Simulation summary

Crystal & Space group & System & Functional & Single-atom (Einstein) wavenumber (stiffest axis, with all other atoms held) [cm-1] & Single-atom (Einstein) wavenumber (middle axis, with all other atoms held) [cm-1] & Single-atom (Einstein) wavenumber (softest axis, with all other atoms held) [cm-1] \\
\hline
α-quartz SiO$_2$ & P3$_2$21, no. 154 & C$_\text{O}$–K$_\text{i}$ center, charge -1, C1 symmetry, atom: the defect's C, with 3 Si as neighbours & r2SCAN & 1033 & 942 & 399 \\